Compound & Symmetry & Case & Functional & Principal ¹³C hyperfine value (smallest in size) [MHz] & Principal ¹³C hyperfine value (middle in size) [MHz] & Principal ¹³C hyperfine value (largest in size) [MHz] & Core-polarization part of the isotropic ¹³C hyperfine coupling [MHz] \\
\hline
4H-silicon carbide & P6₃mc, hexagonal & vanadium-on-Si substitution adjacent to a Cl-on-C substitution, 4H polytype, charge -1, spin 3/2, on the hexagonal site of C and the hexagonal site of Si, about Cs symmetry, nucleus: C with 4 Si at 1.87 to 1.89 Å, 3.3 Å from the atom with the most spin & DFT-HSE06 & 5.10 & 5.15 & 8.41 & -0.51 \\